Within DFT-HSE06, AuSO$_4$ (Pbca, orthorhombic) is found to have a theoretical minimum direct band gap of 3.12 eV and a theoretical band-gap energy (incl. SOC) of 3.14 eV.
Within r2SCAN+rVV10, FeZrF6 (R-3) is found to have a max. atomic moment of 3.44 μB, a magnetization of 0.00 T and a ferromagnetic stabilization energy relative to the lowest competing magnetic order of -1 meV per magnetic atom.